formula  space group  system  functional  lowest zone-centre optic mode frequency (negative when imaginary) [cm-1]
Fe2Co6NiSi3  No. 139  -  MACE-MPA-0 (machine-learned potential)  98.63
CuPt-ordered Ga2PAs  -  fixed Al2PAs cell  PBEsol  69.65
In2CS  P3m1  -1% biaxial strain in the (0001) plane  MACE-MPA-0 (machine-learned potential)  50.76
Ge3Si  No. 160  -2.25% equibiaxial strain in (0001)  PBEsol  66.07
ScBiO3  R32  -  SevenNet-l3i5 (machine-learned potential)  96.88
HfZr2N3  No. 164  -  PBEsol  125.5
WS2 (tungsten disulphide)  -  2D sheet, in-plane strain: -0.75%, biaxial  Stillinger-Weber (force field)  277.3
PtCuAl4  P4/mmm  -  SevenNet-l3i5 (machine-learned potential)  -67.74
TaV2N3  No. 187  -  PET-OMat-S (machine-learned potential)  164.8
YSc2N3  No. 164  -  PBE  143.8
GaNbC2  P63mc  -  PBEsol  71.43
SnS2  -  sheet  LDA  200.5